Simulation summary

rhombohedral Zn3CdBe3S7 (R3m, No. 160), neutral Be-site vacancy (site 1 of 3), 42-site supercell, all Δμ = 0 relative to the elemental phases by LDA (remark: doubtful: it includes the strain energy of another functional's geometry) → energy of formation 4.33 eV
ScZr3Rh12 (P4/mmm), neutral Rh vacancy (site 3 of 5), 32-atom cell, from the pure elements by GGA-PBEsol → energy of formation 2.34 eV
In3GaAs3Sb (Pmm2), neutral As-on-Sb antisite, 32-atom cell, from the pure elements by r²SCAN-L (remark: doubtful: it includes the strain energy of another functional's geometry) → energy of formation -0.44 eV
In5AlP2As4 (P3m1), neutral As vacancy (site 4 of 4), 48-atom cell, from the pure elements by HSE (remark: doubtful: it includes the strain energy of another functional's geometry) → energy of formation 2.95 eV
RbSbS2 (P-1), neutral Rb vacancy (site 1 of 2), 32-atom cell, from the pure elements by HSE (remark: doubtful: it includes the strain energy of another functional's geometry) → energy of formation 3.46 eV
tetragonal Ru2La2GeSi (P4mm, No. 99), neutral Ru self-interstitial, 24-site supercell, all Δμ = 0 relative to the elemental phases by HSE (remark: doubtful: it includes the strain energy of another functional's geometry) → energy of formation 1.05 eV
Sc2V2GeSi (P4mm), neutral Sc vacancy (9-fold site), 24-atom cell, from the pure elements by r²SCAN → energy of formation 3.70 eV
tetragonal SnSTe (I41md, No. 109), neutral Te on the Sn site, 24-site supercell, all Δμ = 0 relative to the elemental phases by LAK (remark: doubtful: it includes the strain energy of another functional's geometry) → energy of formation 0.81 eV